Task: estimate the r2SCAN + transition-state theory result for H_i in a-In-Ga-Zn-O (In:Ga:Zn = 10:1:1) (177-atom model no. 3) (remark: a learned potential made the glass; not checked against measurements).
Answer: DH/DD at 100 °C 2.0, DH/DD at 200 °C 1.8, DH/DD at 300 °C 1.7 and DH/DD at 400 °C 1.6

Task: estimate the r2SCAN + transition-state theory result for interstitial hydrogen in low-density amorphous InGaZnO₄ (4.75 g/cm³) (168-atom model no. 5) (remark: a learned potential made the glass; not checked against measurements).
Answer: DH/DD at 100 °C 1.8, DH/DD at 200 °C 1.7, DH/DD at 300 °C 1.6 and DH/DD at 400 °C 1.6

Q: What does r2SCAN + transition-state theory give for H_i in a-In-Ga-Zn-O (In:Ga:Zn = 3:2:1) (174-atom model no. 3) (remark: a learned potential made the glass; not checked against measurements)?
A: The DH/DD at 100 °C is 2.8, the DH/DD at 200 °C is 2.1, the DH/DD at 300 °C is 1.8 and the DH/DD at 400 °C is 1.6.

Q: What does r2SCAN + transition-state theory give for H interstitial in amorphous In-Ga-O (In:Ga = 1:2) (180-atom model no. 2) (remark: a learned potential made the glass; not checked against measurements)?
A: The DH/DD at 100 °C is 2.8, the DH/DD at 200 °C is 2.3, the DH/DD at 300 °C is 2.0 and the DH/DD at 400 °C is 1.8.

Task: estimate the r2SCAN + transition-state theory result for H interstitial in amorphous In-Zn-O (In:Zn = 1:3) (153-atom model no. 2) (remark: a learned potential made the glass; not checked against measurements).
Answer: DH/DD at 100 °C 1.5, DH/DD at 200 °C 1.4, DH/DD at 300 °C 1.3 and DH/DD at 400 °C 1.2

Task: estimate the r2SCAN + transition-state theory result for H_i in a-In-Ga-Zn-O (In:Ga:Zn = 2:3:1) (174-atom model no. 4) (remark: a learned potential made the glass; not checked against measurements).
Answer: DH/DD at 100 °C 1.3, DH/DD at 200 °C 1.4, DH/DD at 300 °C 1.4 and DH/DD at 400 °C 1.4

Q: What does r2SCAN + transition-state theory give for H interstitial in amorphous Ga-Zn-O (Ga:Zn = 2:1) (168-atom model no. 3) (remark: a learned potential made the glass; not checked against measurements)?
A: The DH/DD at 100 °C is 1.7, the DH/DD at 200 °C is 1.7, the DH/DD at 300 °C is 1.7 and the DH/DD at 400 °C is 1.6.

Q: What does r2SCAN + transition-state theory give for interstitial H in amorphous In-Ga-Zn oxide (In:Ga:Zn = 5:1:6) (162-atom sample no. 5) (remark: a learned potential made the glass; not checked against measurements)?
A: The DH/DD at 100 °C is 2.5, the DH/DD at 200 °C is 2.1, the DH/DD at 300 °C is 1.9 and the DH/DD at 400 °C is 1.7.